Simulation summary

compound & case & theory & remark & H–Cl separation at the saddle point for the bond that forms [angstrom] & Sn–O separation at the saddle point for the bond that forms [angstrom] & O–H separation at the saddle point for the bond that breaks [angstrom] & Sn–Cl separation at the saddle point for the bond that breaks [angstrom] & TS imaginary frequency (lower bound) [1/cm] & ZPE(TS) − ZPE(separated reactants) [eV] \\
\hline
model SiOCH: methylated a-SiO2, 2.8 Si-CH3 nm⁻², 1.4 OH nm⁻² & reaction O-H* + SnCl4 → O-SnCl3* + HCl, slab cell with a surface area of 1.45 nm² & r2SCAN+rVV10 & one patch of a glass that a learned potential made; the slab may have a lower form & 1.47 & 2.02 & 1.31 & 2.83 & 418 & -0.11 \\